First-principles data

cubic MgZn3Se4 (magnesium zinc selenide) (P-43m), Mo on the Mg site, an ordered alloy by DD-RSH-CAM => Mo–Se nearest-neighbour bond length for charge -1 2.62 angstrom, displacement of Mo from the lattice site in charge state -1 0.08 angstrom